harmonic transition-state theory on optB88-vdW//rev-vdW-DF2 predicts that B2_ad → 2 B_ad on Rh(211) (remark: the same calculation in rev-vdW-DF2 missed its lab check on barriers) has a log10 of the forward rate constant in s⁻¹ (200 °C) of 8.5, a log10 of the forward rate constant in s⁻¹ (300 °C) of 9.3, a log10 of the forward rate constant in s⁻¹ (400 °C) of 9.9 and a log10 of the backward rate constant in s⁻¹ (300 °C, per site at unit coverages) of 0.0.
harmonic transition-state theory on rev-vdW-DF2 predicts that the reaction Ru(Me-amd)2(CO)2* → Ru(Me-amd)2(CO)* + CO* on Ru(0001) precovered with 12.6 Si per nm² (1.59 nm² cell, Me-amd: N,N'-dimethylacetamidinate) (remark: this method missed its lab check on clean surfaces' barriers; the surface itself rearranges; an adsorbed state may be short-lived; the layer has a lower arrangement that the search missed; the layer rearranges into a lower form than its reference; the search may have missed a lower arrangement of the layer; DFT didn't follow the whole path; may be too fast, as any rise to the separated fragments isn't counted) has a log10 of the forward rate constant in s⁻¹ (200 °C) of 5.1, a log10 of the forward rate constant in s⁻¹ (300 °C) of 5.9 and a log10 of the forward rate constant in s⁻¹ (400 °C) of 6.5.
harmonic transition-state theory on r2SCAN+rVV10//rev-vdW-DF2 predicts that NH₃* → NH₂* + H* on Mo(110) precovered with 7.1 NH/nm² (slab area 1.12 × 10⁻¹⁴ cm² per cell) (remark: the same calculation in rev-vdW-DF2 missed its lab check on clean surfaces' barriers; the layer rearranges into a lower form than its reference; the layer has a lower arrangement that the search missed; counts from the reactant's rearranged layer; the search may have missed a lower arrangement of the layer) has a log10 of the forward rate constant in s⁻¹ (200 °C) of 7.4, a log10 of the forward rate constant in s⁻¹ (300 °C) of 8.3 and a log10 of the forward rate constant in s⁻¹ (400 °C) of 8.9.
harmonic transition-state theory on rev-vdW-DF2 gives Me-amd loss from adsorbed Al(Me-amd)(C₂H₅)₂, giving Al(C₂H₅)₂* + Me-amd*, on Al/Ni-terminated NiAl(110) (Me-amd: N,N'-dimethylacetamidinate) (remark: this method missed its lab check on barriers) a log10 of the forward rate constant in s⁻¹ (200 °C) of 9.6, a log10 of the forward rate constant in s⁻¹ (300 °C) of 10.3, a log10 of the forward rate constant in s⁻¹ (400 °C) of 10.7, a log10 of the backward rate constant in s⁻¹ (300 °C, per site at unit coverages) of 8.6 and a log10 of the reaction probability per collision from the gas (300 °C) of 0.0.
harmonic transition-state theory on r2SCAN+rVV10//rev-vdW-DF2 gives the reaction Ir(EtCp)* → Ir* + (EtCp)* on Si-terminated IrSi(011) (axes b < a < c) (remark: the same calculation in rev-vdW-DF2 missed its lab check on barriers; DFT didn't follow the whole path) a log10 of the forward rate constant in s⁻¹ (200 °C) of -20.9, a log10 of the forward rate constant in s⁻¹ (300 °C) of -15.1, a log10 of the forward rate constant in s⁻¹ (400 °C) of -11.0 and a log10 of the backward rate constant in s⁻¹ (300 °C, per site at unit coverages) of -0.4.
harmonic transition-state theory on rev-vdW-DF2 gives CH₂OH* → CH₂* + OH* on TiSi₂(021) (C49, Si-term., a < c < b) (remark: this method missed its lab check on barriers; the surface itself rearranges) a log10 of the forward rate constant in s⁻¹ (200 °C) of 3.8, a log10 of the forward rate constant in s⁻¹ (300 °C) of 5.5, a log10 of the forward rate constant in s⁻¹ (400 °C) of 6.7 and a log10 of the backward rate constant in s⁻¹ (300 °C, per site at unit coverages) of -6.1.
harmonic transition-state theory on r2SCAN+rVV10//rev-vdW-DF2 gives SiCl₃CH₂CHCH₂(ads) → SiCl₂CH₂CHCH₂(ads) + Cl(ads) on CoSi(100) with mixed Co/Si termination (remark: the same calculation in rev-vdW-DF2 missed its lab check on barriers; an adsorbed state has a lower form, perhaps behind a barrier; DFT didn't follow the whole path; the slab's lower magnetic state isn't used) a log10 of the forward rate constant in s⁻¹ (200 °C) of 9.2, a log10 of the forward rate constant in s⁻¹ (300 °C) of 9.7 and a log10 of the forward rate constant in s⁻¹ (400 °C) of 10.1.
harmonic transition-state theory on rev-vdW-DF2 predicts that loss of one H atom from adsorbed HCHO to the surface, forming HCO* and H*, on Si-terminated CoSi₂(111) (remark: this method missed its lab check on barriers) has a log10 of the forward rate constant in s⁻¹ (200 °C) of 7.3, a log10 of the forward rate constant in s⁻¹ (300 °C) of 8.4, a log10 of the forward rate constant in s⁻¹ (400 °C) of 9.1, a log10 of the backward rate constant in s⁻¹ (300 °C, per site at unit coverages) of 6.7 and a log10 of the reaction probability per collision from the gas (300 °C) of -0.1.
harmonic transition-state theory on rev-vdW-DF2 predicts that the reaction SiH2N(CH3)2* → N(CH3)2* + SiH2* on Si-terminated NiSi2(111) (remark: this method missed its lab check on barriers) has a log10 of the forward rate constant in s⁻¹ (200 °C) of 10.6, a log10 of the forward rate constant in s⁻¹ (300 °C) of 11.1, a log10 of the forward rate constant in s⁻¹ (400 °C) of 11.5 and a log10 of the backward rate constant in s⁻¹ (300 °C, per site at unit coverages) of 9.5.
harmonic transition-state theory on RPBE//rev-vdW-DF2 predicts that the surface reaction (CH₃)₃CN(a) → CH₃C(CH₂)(CH₃)N(a) + H(a) on the N termination of ε-TaN(10-11) has a log10 of the forward rate constant in s⁻¹ (200 °C) of 0.3, a log10 of the forward rate constant in s⁻¹ (300 °C) of 2.4, a log10 of the forward rate constant in s⁻¹ (400 °C) of 3.8 and a log10 of the backward rate constant in s⁻¹ (300 °C, per site at unit coverages) of -0.5.
harmonic transition-state theory on optB88-vdW//rev-vdW-DF2 predicts that the reaction W(C6H6)2* → W(cyclo[CCHCHCHCHCH])(C6H6)* + H* on Si-terminated tetragonal WSi2(112) (remark: the same calculation in rev-vdW-DF2 missed its lab check on barriers; the barrier may be too low, as DFT didn't follow the whole path; the barrier may be far too high, as the path may not begin at the reactant's lowest pose; no saddle, as the path falls straight to the products) has a log10 of the forward rate constant in s⁻¹ (200 °C) of 9.0, a log10 of the forward rate constant in s⁻¹ (300 °C) of 9.6, a log10 of the forward rate constant in s⁻¹ (400 °C) of 10.1, a log10 of the backward rate constant in s⁻¹ (300 °C, per site at unit coverages) of -11.4 and a log10 of the reaction probability per collision from the gas (300 °C) of 0.0.
harmonic transition-state theory on RPBE//rev-vdW-DF2 gives the NiSi(010) surface step CH₃NCH(ad) → CH₂NCH(ad) + H(ad) (Ni/Si-terminated, cell edges b < a < c) a log10 of the forward rate constant in s⁻¹ (200 °C) of 3.6, a log10 of the forward rate constant in s⁻¹ (300 °C) of 5.1, a log10 of the forward rate constant in s⁻¹ (400 °C) of 6.1 and a log10 of the backward rate constant in s⁻¹ (300 °C, per site at unit coverages) of 7.9.
harmonic transition-state theory on r2SCAN+rVV10//rev-vdW-DF2 predicts that dissociation of adsorbed CHOH into adsorbed HCO and an adsorbed H atom on Ni-terminated δ-Ni₂Si(100) (axes b < a < c) (remark: the same calculation in rev-vdW-DF2 missed its lab check on barriers) has a log10 of the forward rate constant in s⁻¹ (200 °C) of 8.3, a log10 of the forward rate constant in s⁻¹ (300 °C) of 9.2, a log10 of the forward rate constant in s⁻¹ (400 °C) of 9.8 and a log10 of the backward rate constant in s⁻¹ (300 °C, per site at unit coverages) of 3.0.
harmonic transition-state theory on optB88-vdW//rev-vdW-DF2 gives the reaction Al(N(CH3)2)3I* → Al(N(CH3)2)2I* + N(CH3)2* on Al/Sc-terminated Al3Sc(111) (remark: the same calculation in rev-vdW-DF2 missed its lab check on barriers) a log10 of the forward rate constant in s⁻¹ (200 °C) of 6.6, a log10 of the forward rate constant in s⁻¹ (300 °C) of 7.8, a log10 of the forward rate constant in s⁻¹ (400 °C) of 8.7 and a log10 of the backward rate constant in s⁻¹ (300 °C, per site at unit coverages) of 5.3.
harmonic transition-state theory on rev-vdW-DF2 gives loss of one H atom from adsorbed CH₃NCH₂ to the surface, forming CH₃NCH* and H*, on Al-terminated RuAl(100) (remark: this method missed its lab check on barriers) a log10 of the forward rate constant in s⁻¹ (200 °C) of 9.3, a log10 of the forward rate constant in s⁻¹ (300 °C) of 10.1, a log10 of the forward rate constant in s⁻¹ (400 °C) of 10.6, a log10 of the backward rate constant in s⁻¹ (300 °C, per site at unit coverages) of 9.8 and a log10 of the reaction probability per collision from the gas (300 °C) of 0.0.
harmonic transition-state theory on optB88-vdW//rev-vdW-DF2 predicts that Ti(NH₂)F(ads) → Ti(NH)F(ads) + H(ads) on TiN(100) with mixed N/Ti termination (remark: the same calculation in rev-vdW-DF2 missed its lab check on barriers; the barrier may be too low, as DFT didn't follow the whole path) has a log10 of the forward rate constant in s⁻¹ (200 °C) of 5.1, a log10 of the forward rate constant in s⁻¹ (300 °C) of 6.5, a log10 of the forward rate constant in s⁻¹ (400 °C) of 7.4 and a log10 of the backward rate constant in s⁻¹ (300 °C, per site at unit coverages) of 10.4.